Computed values

ε-Cu$_3$Sn [Pmmn, no. 59], (100)-oriented surface, 8.5 Å thin film; DFT-PBE; average DOS within approximately ±0.2 eV of the Fermi level 0.271 states/eV per atom